Within PBEsol, InN4Sc2Y in #99 (remark: without LO-TO splitting) is found to have a maximum zone-center phonon frequency (no LO-TO splitting) of 607 cm^-1.